Calculated properties

## Nb2Au, (100) film, about 8 Å thick, with W for the outermost Nb
AM05 results
work function: 3.75 eV

## CsCl-type AlPt(110), 4.3 Å slab
DFT-r2SCAN results
work function: 5.04 eV

## CrLiSe2, slab model of the (11-20) surface, ~7 Å thick ({110} of the parent cubic lattice), outermost Li replaced by K
DFT-PBEsol results
work function: 3.14 eV

## Co3CuAl4 in P4/mmm, (110) surface, 6.0 Å film
DFT-r2SCAN results
work function: 4.82 eV